Calculated properties

compound; functional; remark; log10 k_fwd (s⁻¹) at 200 °C; log10 k_fwd (s⁻¹) at 300 °C; log10 k_fwd (s⁻¹) at 400 °C; log10 k_b (s⁻¹ per site, unit coverages) at 300 °C; log10 of the reactive sticking coefficient at 300 °C
the reaction NHNH* → NHN* + H* on Ru(10-15); harmonic transition-state theory on r2SCAN+rVV10//rev-vdW-DF2; the same calculation in rev-vdW-DF2 missed its lab check on barriers; 4.4; 6.0; 7.1; -0.2; 0.0